Calculated properties

SrMnSi, (100) film, about 10 Å thick (on the ordered crystal's own axes), with Ca for the outermost Sr by PBEsol -> net magnetic moment 0.77 μB per atom
tetragonal SrRu2P2 (I4/mmm, no. 139), Pd substitutional on Ru, 1 in 10 by PBEsol -> substitution energy 0.32 eV
Pd2In3 (P-3m1), Sb substituting for In (11-fold site), 1 in 18 by HSE06 (remark: doubtful) -> density of states within about 0.4 eV of the Fermi level 0.250 states/eV per atom
monoclinic Ba5Mg (C2/m, no. 12) by MACE-MPA-0 (machine-learned potential) -> bulk modulus 11 GPa
tetragonal La2Ir4GaSi3 (P-4m2, no. 115), neutral Ga on the Si site (5-fold site), 30-atom cell by r2SCAN+SOC -> density of states within about 0.4 eV of the Fermi level 0.502 states/eV per atom
monoclinic Ba2AlTe4 (P21/m, no. 11), neutral Te vacancy (site 2 of 3), 28-atom cell by PBEsol (remark: doubtful: the cells may differ in a second way, such as a distortion that only some of them made, so their differences needn't come from the stated change) -> density of states within about 0.4 eV of the Fermi level 0.046 states/eV per atom
tetragonal Y2AuIn8 (P4/mmm, no. 123), neutral C interstitial defect, 33-atom cell by r2SCAN+D3(BJ)-ATM -> density of states within about 0.4 eV of the Fermi level 0.377 states/eV per atom
tetragonal SrNiSnGe2 (I4mm, no. 107), neutral Sr vacancy, 25-atom cell, from the pure elements by PBEsol -> formation energy 2.86 eV
Cu3Au-type VPt3, Re substitutional on Pt, 1 in 24 by PBEsol+DMFT -> largest lasting moment of a d shell in the paramagnet 1.354 μB, largest instantaneous moment of a d shell 2.217 μB
YZr2Ga (Cmcm) by r²SCAN -> lattice constant a 4.312 Å, lattice constant b 20.72 Å, lattice constant c 4.243 Å, density 5.978 g/cm³, mean distance to the nearest neighbour 3.006 Å, shortest distance between two atoms 2.982 Å
trigonal In5GaSe6 (P3m1, no. 156), Pb substitutional on In (site 2 of 5), 1 in 20 by MACE-MPA-0+D3(BJ) (machine-learned potential) -> substitution energy 0.93 eV
CaAlSiH (P3m1), (11-20) surface, 6.2 Å film by HSE12 -> calculated smallest direct gap 1.439 eV
cubic PtAu7 (Fm-3m, no. 225), neutral Pt vacancy, 32-atom cell, Au-rich by r²SCAN -> formation energy 0.79 eV
trigonal MgCd5STe5 (P3m1, no. 156), neutral Cd vacancy (site 2 of 5), 36-atom cell, from the pure elements by SevenNet-0 (machine-learned potential) -> formation energy 1.54 eV
Cs2SnCl3Br (I4mm), (100) surface, 11.0 Å film by r²SCAN -> surface energy 0.10 J/m²
Zr7TaC4N4 (Pm), Bi substituting for Zr (site 3 of 7), 1 in 21 by optPBE-vdW -> density of states within about 0.4 eV of the Fermi level 0.309 states/eV per atom